Calculated properties

- Sc3NSe3 in P-62m, carbon incorporated on the nitrogen sublattice (CN), 16.7% C: PBE+D3(BJ) density of states within about 0.4 eV of the Fermi level 0.141 states/eV per atom